Q: What does HSE06 give for ZrTi5C6 [C2/m]?
A: The theoretical bandgap energy is 0.00 eV.

Task: estimate the MACE-MPA-0 (machine-learned potential) result for monoclinic NiPdPt10 [Cm, no. 8] (remark: doubtful: the cells may differ in a second way, such as a distortion that only some of them made, so their differences needn't come from the stated change).
Answer: ΔE_mix vs. Amm2 Pt5Ni and Amm2 Pt5Pd 16.09 meV/atom

Q: What does PBEsol give for orthorhombic ordered Ti0.75Hf0.25 [Cmcm, no. 63]?
A: The N(E) within ~0.4 eV of EF is 1.243 states/eV per atom.

Q: What does r²SCAN give for selenium incorporated on the oxygen sublattice in pyrite-type IrO2 (sublattice concentration 1/16) (remark: doubtful)?
A: The ΔE_sub is 3.60 eV.

Task: estimate the r²SCAN result for ZrTaC2 [Pmmn].
Answer: cell length a 3.228 Å, unit cell dimension b 4.592 Å, lattice parameter c 6.486 Å, mass per unit volume 10.23 g/cc, average nearest-neighbor distance ⟨dNN⟩ 2.253 Å and separation of the closest pair of atoms 2.237 Å

Task: estimate the vdW-DF3-opt2 result for the (11-20) face of rhombohedral CSi4 [R-3m, no. 166] (7.0 Å slab) (remark: doubtful: it includes the strain energy of another functional's geometry).
Answer: specific surface energy 1.16 J/m^2

Q: What does TPSS give for Na4In3RhSe8 [R-3m] (remark: doubtful)?
A: The hole effective mass (harmonic mean over directions) is 0.984 m_0.

Q: What does MEAM (force field) give for Fe2Co [P-3m1]?
A: The volume is 11.6 Å³/atom.

Q: What does r²SCAN give for the (100) surface of MgTi2Ga2 [P4/mbm] (3.5 Å film)?
A: The average nearest-neighbor distance ⟨dNN⟩ is 2.670 Å, the separation of the film's two opposite outermost atomic planes is 2.353 Å and the separation of the closest pair of atoms is 2.626 Å.

Q: What does LDA give for the (11-20) face of rhombohedral KScSeTe [R3m, no. 160] (6.1 Å slab)?
A: The VBM depth below vacuum is 4.48 eV.

Task: estimate the r2SCAN+D3(BJ)-ATM+SOC result for rhombohedral Au2Ba3In7 [R-3m, no. 166] (remark: doubtful: it includes the strain energy of another functional's geometry).
Answer: E_form -0.56 eV/atom

Task: estimate the WC result for the (110) face of monoclinic As2Mo [C2/m, no. 12] (9.1 Å slab).
Answer: N(E) within ~0.2 eV of EF 0.622 states/eV per atom

Q: What does PBEsol give for tetragonal BaCoSi [P4/nmm, no. 129]?
A: The elastic constant C13 is 13.89 GPa, the elastic constant C33 is 26.04 GPa, the elastic constant C44 is 6.01 GPa, the maximum spin magnetic moment on a single atom is 0.024 μ_B and the Voigt-Reuss-Hill Poisson ratio ν_VRH is 0.252.

Q: What does PBEsol give for tetragonal AlPdRhZn [P4mm, no. 99]?
A: The N(E) within ~0.4 eV of EF is 0.313 states/eV per atom.

Q: What does HSE06 give for the (100) face of triclinic CLa6N2 [P-1, no. 2] (10.7 Å slab)?
A: The N(E) within ~0.2 eV of EF is 0.690 states/eV per atom.

Q: What does r2SCAN+D3(BJ) give for orthorhombic ordered Cd0.875Hg0.125O [Cmmm, no. 65]?
A: The average distance between Cd and its 2 nearest neighbours is 2.343 Å.